Within DFT-r2SCAN, tetragonal titanium trialuminide (TiAl3) (space group P4/mmm) is found to have an a of 2.780 Å, a lattice parameter c of 8.356 Å, a ρ_calc of 3.312 g/cm^3 and a mean distance to the closest neighbouring atom of 2.780 Å. Measurements on TiAl3 (I4/mmm) find a density of 3.36 g/cm³. gamma-titanium aluminide was studied in DFT-PBEsol, where its mean atomic volume equals 16 Å³ per atom.